Computed values

[DFT-PBEsol] In2GaAs3 (Imm2), (100) surface, 6.3 Å film: nearest-neighbor distance averaged over all atoms = 2.517 Å, separation of the film's two opposite outermost atomic planes = 4.762 Å, minimum atomic pair distance r_min = 2.425 Å
[DFT-PBE] (110)-oriented zinc-blende AlAs surface (No. 216), thickness t = 22.3 Å: nearest-neighbor distance averaged over all atoms = 2.473 Å, separation of the film's two opposite outermost atomic planes = 20.74 Å, minimum atomic pair distance r_min = 2.447 Å
[DFT-PBEsol] ThCd3, (0001) film, about 10 Å thick, with Zn for the outermost Cd: nearest-neighbor distance averaged over all atoms = 2.856 Å, separation of the outermost nuclei along the surface normal = 7.051 Å, separation between a replacement atom and the closest atom in the rest of the thin film = 2.918 Å
[rev-vdW-DF2] MoCoS2Se2 (No. 8), atomically thin sheet, 2 monolayers: nearest-neighbor distance averaged over all atoms = 2.337 Å, separation of the outermost nuclei along the surface normal = 9.239 Å, average layer-to-layer distance = 6.016 Å